Computed values

A-type Dy2O3 by r2SCAN -> F_vib(50 K) 56 meV atom⁻¹, F_vib(100 K) 54 meV atom⁻¹, F_vib(200 K) 42 meV atom⁻¹, F_vib(298 K) 21 meV atom⁻¹, F_vib(600 K) -79 meV atom⁻¹, F_vib(1000 K) -268 meV atom⁻¹
Mn2TaS6 (C2/m, #12) by r²SCAN+rVV10 -> F_vib(50 K) 42 meV atom⁻¹, F_vib(100 K) 39 meV atom⁻¹, F_vib(200 K) 25 meV atom⁻¹, F_vib(298 K) 1 meV atom⁻¹, F_vib(600 K) -114 meV atom⁻¹, F_vib(1000 K) -324 meV atom⁻¹
SrMg2S3 (P-3m1, #164) by r2SCAN -> F_vib(50 K) 37 meV atom⁻¹, F_vib(100 K) 34 meV atom⁻¹, F_vib(200 K) 20 meV atom⁻¹, F_vib(298 K) -5 meV atom⁻¹, F_vib(600 K) -124 meV atom⁻¹, F_vib(1000 K) -341 meV atom⁻¹
SrPd(SeO3)2 (C2/c, #15) by r2SCAN -> F_vib(50 K) 63 meV atom⁻¹, F_vib(100 K) 60 meV atom⁻¹, F_vib(200 K) 47 meV atom⁻¹, F_vib(298 K) 26 meV atom⁻¹, F_vib(600 K) -75 meV atom⁻¹, F_vib(1000 K) -263 meV atom⁻¹